Simulation summary

The basal Shockley partial with an angle of 30° between its Burgers vector and line direction in AlN [P6_3mc] (Burgers vector 1/3⟨1-100⟩, line along ⟨11-20⟩, glide plane (0001), core structure: shuffle set, without the glide set's core column, dipole array with cores 14 Å apart) was studied in r²SCAN (remark: not checked against measurements), where its smallest Al-N bond distance at the Al core equals 1.86 Å and its largest Al–N bond distance at the Al core equals 1.96 Å.